Computed values

rVV10 run on HfPtS4 (P2/m, monoclinic), +2.4% biaxial strain in the (100) plane finished: calculated bandgap = 0.53 eV
DFT (PBE) run on PbSi2N4 (I-42d, tetragonal) finished: Hill shear modulus = 80.64 GPa, Hill Young's modulus EH = 208.8 GPa, elastic stiffness c11 = 278.8 GPa, elastic stiffness c12 = 124.2 GPa, elastic stiffness c13 = 142.6 GPa
PBE+D3(BJ) run on MgSn5O6 (P4mm, tetragonal), -0.75% biaxial strain in the (001) plane finished: calculated bandgap = 0.37 eV
DFT (PBE) run on NaMoO2 (R-3m, rhombohedral), -1.2% biaxial strain in the (0001) plane finished: average volume per atom = 10.4 Å³ per atom
DFT (PBEsol) run on PtFe (Pm-3m, cubic) (remark: not the ground state; without LO-TO splitting) finished: top zone-centre optical mode = 170 cm-1
DFT (PBEsol) run on PtNiSi2 (P4mm) finished: ρλ figure of merit for basal-plane transport = 19.30 10⁻¹⁶ Ω m², (ρλ)_c = 13.00 10⁻¹⁶ Ω m²
SevenNet-0 (machine-learned potential) run on BaCo2PAs (I4mm, tetragonal) finished: enthalpy of formation = -0.78 eV per atom
GFN1-xTB (tight binding) run on white tin (Sn) finished: lowest Γ-point phonon frequency excluding acoustic modes (imaginary reported as negative) = -53.05 cm-1
DFT (PBE) run on Ta2NbN3 (Imm2), Imm2 order with 42% unlike pairs finished: average volume per atom = 10.9 Å³ per atom
PET-OMat-S (machine-learned potential) run on In2GaAlSb4 (P3m1, trigonal) finished: enthalpy of formation = -0.11 eV per atom
AM05 run on GaSe, sheet finished: calculated min. direct gap = 2.122 eV
DFT (PBEsol) run on CoPtPdNi (Pmmm) finished: net magnetization = 0.86 μ_B/atom